NbMo5 in Cmmm; DFT (r2SCAN); cell volume per atom 16 Å³/atom
RhSbS in Pmn21; DFT (PBEsol); cell volume per atom 19 Å³/atom